Computed values

formula & system & functional & remark & quadrupole coupling C_Q of ¹⁷O [MHz] \\
\hline
amorphous InGaZnO$_4$ quenched at 3 K/ps & O atom (bonded to 2 In and 1 Ga; 3.08 Å from the defect) at an O vacancy (charge +2; the missing O was bonded to 3 Ga; nearest metals Ga at 1.7 Å, Ga at 2.1 Å, Ga at 2.7 Å, Ga at 2.7 Å and In at 3.3 Å) & LAK on r2SCAN geometries & such values missed their lab check; a learned potential made the glass; includes a lasting rearrangement of the glass & -5.10 \\